Nb₂VSi₂ [P4/mbm, tetragonal], neutral Si vacancy, 30-atom supercell
functional: optB88-vdW
density of states within about 0.4 eV of the Fermi level: 0.658 states/eV per atom

Cu₃Sn [P6₃/mmc, hexagonal]
functional: DFT-PBEsol
energy of formation: -0.02 eV/atom
experimental value: Cu3Sn (phase not stated): formation enthalpy -8 kcal/mol

Ba₂La₄Sb₃O₂(1 0 1) surface [I4/mmm, tetragonal], 9.7 Å thick
functional: DFT-r2SCAN
density of states within about 0.2 eV of the Fermi level: 0.648 states/eV per atom

Bi2Al4O9 [Pbam], Ge substituting for Bi, 1 in 4
functional: DFT-HSE06
lattice constant a: 7.753 Å
lattice constant b: 8.016 Å
lattice constant c: 5.701 Å
mean distance from the doped site to its 4 nearest neighbours: 1.935 Å
change in volume per atom: -1.046 %

BaLaTi2O5 [P4/mmm], neutral La interstitial, 36-atom cell, from the pure elements
functional: r2SCAN-L
remark: doubtful: it includes the strain energy of another functional's geometry
defect formation energy: 8.13 eV

MoCr₂ [Fd3̄m, cubic], W substituting for Cr, on 1 of 16 sublattice sites
functional: DFT-PBEsol
density of states within about 0.4 eV of the Fermi level: 1.308 states/eV per atom

Au₄Ag₇ [P6̄m2, hexagonal], neutral antisite Au on the Ag sublattice (11-fold site), 33-atom supercell
functional: DFT-r2SCAN
mean outward shift of the defect site's first shell of neighbours: -0.002 Å
largest shift of a host atom: 0.033 Å

MnFe₂Rh₉ [P4/mmm, tetragonal], neutral Fe vacancy, 48-atom supercell
functional: DFT-PBEsol
remark: not the ground state; doubtful
net spin moment of the cell: 29.9 μB

CuPSe [Pnma, orthorhombic]
functional: DFT-PBEsol
density of states within about 0.4 eV of the Fermi level: 0.224 states/eV per atom

ScIn₃GaN₅(112̄0) surface [R3m, rhombohedral], 5.2 Å thick
functional: DFT-HSE06
calculated smallest direct gap: 1.601 eV

Sr₂Lu₂CP₂ [P6̄m2, hexagonal], neutral antisite C on the P sublattice, -0.75% biaxial strain in the (0001) plane of the ordered structure, 28-atom supercell
functional: DFT-PBEsol
mean outward shift of the defect site's first shell of neighbours: -0.040 Å
largest shift of a host atom: 0.172 Å

langasite-type Sr₃Fe₃Si₂NbO₁₄, Al substituting for Si, on 1 of 6 sublattice sites
functional: DFT-PBEsol
remark: not the ground state
net spin moment of the cell: 44 μB
largest spin moment on one atom: 3.663 μB